DFT results

monoclinic Ba₃Sc₂ZrSO₈ (space group C2/m, No. 12) by MS-PBEl (remark: doubtful: it includes the strain energy of another functional's geometry) => energy relative to the composition-weighted average of Ba₃Sc₂ZrO₉ and Ba₃Sc₂ZrS₉ in their P3̄m1 forms 14.57 meV per atom